Simulation summary

| Crystal | Space group | Method | Volume [Å³/atom] |
|---|---|---|---|
| (NH4)2ThW6(S2)6S2Cl14 | R-3 | HSE06+D3 | 20 |
| Al2Zn2S5 | P21 | r²SCAN | 21 |
| Bi16Cu4Ni14Mg5Li6 | R-3m | r2SCAN+rVV10 | 19 |
| ScBiTeO6 | P-31c | r²SCAN | 14 |
| RhAcO3 | Pnma | r²SCAN | 13 |
| AlSc3O6 | Ia-3 | HSE | 11 |
| Sb5AsTe3 | P3m1 | r2SCAN+rVV10 | 31 |
| Li5Cs2Sb2 | P-3m1 | r2SCAN+rVV10 | 32 |